Calculated properties

Q: What does B3LYP-D4/C-PCM give for the intermediate in the aqueous cleavage of the Ga-O bond of Ga(OH)2(H2O)-OSi(OH)3 (a cluster model of a silicate of Ga) by F⁻ (3 further explicit waters, etchant at 1 mol/L, a path on which the metal first binds the new group; at this point: with the bond whole and a new group other than water on the metal)?
A: The distance between the central Ga and the leaving O is 1.836 Å, the d(Ga–F) of the new bond is 1.832 Å and the entering group–reaction centre–leaving group bond angle is 107 degrees.

Q: What does B3LYP-D4/C-PCM give for transition state 1 in the aqueous-phase Ga–O scission of the Ga2O3 model cluster Ga(OH)F(H2O)-OGa(OH)2(H2O) by HF (3 further explicit waters, etchant at 1 mol/L, a path on which the metal first binds the new group; at this point: Ga-F forms and H transfer)?
A: The distance between the central Ga and the leaving O is 1.920 Å, the unsigned wavenumber of the imaginary mode is 135 1/cm, the interatomic distance r(Ga-F) for the developing bond is 2.439 Å and the attack angle relative to the bond to the leaving group is 83 degrees.